Simulation summary

## NbW3S7Se in P3m1, No. 156
GFN1-xTB (tight binding) results
density of states within about 0.4 eV of the Fermi level: 0.299 states/eV per atom

## LaCoNiAs2, film, in (100) orientation,, ≈8-Å-thick layer
BLYP+U+SOC results
density of states within about 0.2 eV of the Fermi level: 0.835 states/eV per atom
largest spin moment on one atom: 0.520 μB
largest orbital moment on one atom, in size: 0.047 μB

## YPd8Ga4 in C2/m, No. 12, neutral palladium self-interstitial, supercell of 26 atoms
DFT (PBEsol) results
density of states within about 0.4 eV of the Fermi level: 0.384 states/eV per atom

## Ti12PtIn3 in P4/mmm, No. 123, neutral titanium vacancy (site 1 of 5), supercell size: 32 atoms, reference: pure elements
hybrid DFT (HSE06) results
remark: doubtful: it includes the strain energy of another functional's geometry
formation energy: 1.1 eV

## Nb3C2 in R-3c, neutral Nb interstitial, 40-atom cell
DFT (r2SCAN) results
largest shift of a host atom: 0.738 Å

## Mo3ReS6Te2 in Pmm2, No. 25
r2SCAN+D3(BJ) results
lattice constant a: 3.219 Å
lattice constant b: 12.94 Å
lattice constant c: 5.662 Å

## HgNO3I in Pnma, No. 62, neutral lithium in an interstitial position, supercell size: 48 atoms, reference: pure elements
rVV10 results
formation energy: -1.7 eV

## L12 NbRu3, cobalt atom occupying a ruthenium lattice site, doped with 16.7% cobalt
DFT (r2SCAN) results
lattice constant a: 3.835 Å
mean distance from the doped site to its 12 nearest neighbours: 2.712 Å
change in volume per atom: -2.788 %